Calculations on an O monovacancy adjacent to C on the O site (V_{O}–C_{O}) in beta-gallia [C2/m] with r²SCAN yield a metastable transition level above valence band (+3/+2) of 0.36 eV, a metastable transition level above valence band (+2/+1) of 1.92 eV, a metastable transition level above valence band (+1/0) of 1.82 eV, a metastable transition level above valence band (0/-1) of 2.85 eV and a metastable transition level above valence band (-1/-2) of 2.75 eV. With HSE06, we obtain for interstitial O adjacent to Ge on the Al site (O_{i}–Ge_{Al}) in corundum (aluminium oxide) a metastable transition level above valence band (+1/0) of 4.10 eV, a metastable transition level below conduction band (+1/0) of 4.00 eV, a metastable transition level above valence band (0/-1) of 3.35 eV, a metastable transition level below conduction band (0/-1) of 4.75 eV, a metastable transition level above valence band (-1/-2) of 6.04 eV and a metastable transition level below conduction band (-1/-2) of 2.07 eV. With r²SCAN, we obtain for an In monovacancy adjacent to Al on the Ga site (V_{In}–Al_{Ga}) in indium gallium zinc oxide [P2/m] (alloy in an ordered configuration) (remark: Al_Ga–v_In(-2) can rearrange into a lower defect; Al_Ga–v_In can rearrange into a lower defect) a metastable transition level above valence band (-1/-2) of 0.42 eV. With PBE0, we obtain for Hf vacancy in monoclinic HfO2 [P21/c] a metastable transition level above valence band (-2/-3) of 2.63 eV.